Calculated properties

compound	symmetry	case	method	shortest Rh–S separation, defect charge -2 [angstrom]	Rh dopant offset from the lattice site at q = -2 [angstrom]	shortest Rh–S separation, defect charge -3 [angstrom]	Rh dopant offset from the lattice site at q = -3 [angstrom]
triclinic ordered GeSe$_{0.25}$S$_{0.75}$	P$\bar{1}$, triclinic	Rh substitutional on Ge (Rh$_\text{Ge}$), ordered alloy, Wyckoff position 2i with 2 S and 1 Se neighbors at an average distance of 2.48 Å	HSE06	2.33	0.96	2.31	1.02